r2SCAN predicts that monoclinic CsNb(PO4)2 (C2/m, #12) has a main component V_zz of the EFG tensor at Cs of 4.42 ×10²¹ V/m², a Cs quadrupolar asymmetry parameter η_Q of 0.43, a magnitude of the Cs quadrupole coupling constant of 0.367 MHz, a highest nuclear quadrupole resonance frequency of cesium of 0.077 MHz, a main component V_zz of the EFG tensor at Nb of 2.77 ×10²¹ V/m² and a Nb quadrupolar asymmetry parameter η_Q of 0.79.